Computed values

RuNaCs2F6 (space group No. 225)
functional: DFT (r2SCAN)
Na quadrupolar coupling constant C_Q (absolute value): 0.669 MHz
highest pure quadrupole resonance frequency of sodium: 0.335 MHz
Ru-site V_zz: -23.6 ×10²¹ V/m²
η of the EFG at Ru: 0.00
Ru quadrupolar coupling constant C_Q (absolute value): 263 MHz
highest pure quadrupole resonance frequency of ruthenium: 78.9 MHz

Ag2SrF6 (space group No. 11)
functional: DFT (r2SCAN)
electron density-of-states effective mass: 14 m_e
electron effective density of states (Nc) at 300 K: 1.3e+21 cm^-3
separation between the lowest conduction band and the next one of the same spin: 0.00 eV
m_h*: 11 m_e
hole DOS mass m_dh: 11 m_e
VB effective density of states at 300 K: 9e+20 cm^-3